Computed values

| Formula | Symmetry | Method | Result |
|---|---|---|---|
| C₅H₉N₅S | P2₁/c | r²SCAN+rVV10 | electron density of states mass 2.6 m_e; effective density of conduction states at 300 K 1.1e+20 per cm³; distance to the next conduction band 0.00 eV; hole mass 5.3 m_e; hole density of states mass 8.4 m_e; effective density of valence states at 300 K 6.1e+20 per cm³ |
| C₂₁H₁₆NOP | P1̄ | r²SCAN+rVV10 | electron density of states mass 11 m_e; effective density of conduction states at 300 K 9.2e+20 per cm³; distance to the next conduction band 0.08 eV; hole mass 9.7 m_e; hole density of states mass 7.2 m_e; effective density of valence states at 300 K 4.8e+20 per cm³ |
| Ag₃AsF₈ | C222 | r²SCAN+rVV10 | electron density of states mass 0.72 m_e; effective density of conduction states at 300 K 1.5e+19 per cm³; distance to the next conduction band 1.67 eV; hole mass 7.4 m_e; hole density of states mass 9.7 m_e; effective density of valence states at 300 K 7.6e+20 per cm³ |
| C12H13CuN3O8 | P-1 | r²SCAN+rVV10 | electron density of states mass 15 m_e; effective density of conduction states at 300 K 1.4e+21 per cm³; distance to the next conduction band of its spin 0.47 eV; hole density of states mass 15 m_e; effective density of valence states at 300 K 1.4e+21 per cm³; distance to the next valence band of its spin 0.22 eV |